ZnB6N6 (space group No. 25)
functional: r²SCAN
shear modulus: 72 GPa
Young's modulus: 176 GPa

rock-salt americium monotelluride
functional: r²SCAN
shear modulus: 26 GPa
Young's modulus: 64 GPa